Calculated properties

Crystal  Space group  Case  Theory  Result
SrFeCoSi₂  #119  (100)-oriented surface, 7.9 Å thin film  PBEsol  mean distance to the nearest neighbour 2.370 Å; distance between the film's outermost nuclei 6.270 Å; shortest distance between two atoms 2.164 Å
NbW₂Mo  #71  -  HISS  density of states within about 0.2 eV of the Fermi level 0.313 states/eV per atom; mean Fermi velocity 8.807 10⁵ m/s